formula, space group, case, theory, net magnetization [μB per atom]
Ni3In, P6_3/mmc, spins antiparallel between neighbouring (0001) planes, PBEsol, 0.00